Computed values

Within r²SCAN, Cu substituting for Ir at the coincidence interface of IrAl(110) with Ta-terminated WC-type TaN(0001) (most stable site, one solute atom per 1.14 nm², matched at 9:16 surface cells, rotated by 5.9°, TaN strained by -0.4% and -4.2%) (remark: an idealized interface, with no sites tried inside the TaN) is found to have a smallest Cu-Al spacing around the Cu solute of 2.47 Å, a smallest Cu-Ta spacing around the Cu solute of 2.71 Å, a smallest Cu-Ir spacing around the Cu solute of 2.98 Å and a site volume of the Cu solute from Voronoi tessellation of 14.0 Å3.